First-principles data

Compound  Case  Method  Remark  Result
chlorine at the asymmetric Σ75 (3 -4 0)/(2 -11 10) grain boundary with 52.2° misorientation in body-centered cubic molybdenum  lowest-energy solute arrangement identified, 5.37 per nm²  r2SCAN + Landauer transport  this method missed its lab check on pure metals' clean boundaries; the solute changed the boundary's structure; a lower structure may exist  segregation-induced change in GB specific resistance 0.52 fΩ m²; Sharvin-corrected specific resistance 1.46 fΩ m²; mean probability of electron backscattering into the (3 -4 0) grain for incidence from that grain 63.6 %; mean probability of electron backscattering into the (2 -11 10) grain for incidence from that grain 63.0 %; Landauer conductance per unit area 0.4322 ×10¹⁵ S/m²
S at the Σ7 (21-30)[0001] symmetric tilt grain boundary in hcp Ru  sitting substitutionally on Ru positions, solute excess counted as 3.28 solute atoms per nm²  r2SCAN + Landauer transport  this method missed its lab check on pure metals' clean boundaries; the solute changed the boundary's structure; may not be converged  segregation-induced change in GB specific resistance 0.227 fΩ m²; Sharvin-corrected specific resistance 0.802 fΩ m²; average electron reflection coefficient 54.0 %; Landauer conductance per unit area 0.6733 ×10¹⁵ S/m²
C at the Σ3 (111)[1-10] symmetric tilt grain boundary (coherent twin) in fcc Cu  interstitial, 1.51 solute atoms per nm²  r2SCAN + Landauer transport  this method missed its lab check on pure metals' clean boundaries; the solute hardly binds there; the solute's site lies off the boundary plane; may not be converged  segregation-induced change in GB specific resistance 0.196 fΩ m²; Sharvin-corrected specific resistance 0.222 fΩ m²; average electron reflection coefficient 19.9 %; Landauer conductance per unit area 0.8939 ×10¹⁵ S/m²